a free-standing (001) film of 6 cation layers cut from monoclinic (P21/c) ZrO2, 2×1 cell, bare, doped with 1 Be for Zr and 1 O vacancy per 54 Å² cell, dopants in the outermost cation layer by r²SCAN+rVV10 (remark: not checked against measurements) => Be incorporation energy per Be (wurtzite BeO in, monoclinic ZrO$_2$ out) 0.637 eV per Be, doping-induced change in the vacuum level difference (dopant-side surface minus opposite surface) -0.29 eV